Mn substituting for Cu at the Σ5 (310)[001] symmetric tilt grain boundary in fcc Cu (one Mn atom per 0.20 nm² of boundary, pulled along its normal at 0 K with the lateral lattice held, 40-site bicrystal 3.6 Å across at its narrowest with boundaries 12 Å apart, strain counted from the clean bicrystal's length, tension positive) was studied in DFT (PBEsol) (remark: not fully relaxed), where its normal stress (at 21% strain) equals 14.0 GPa.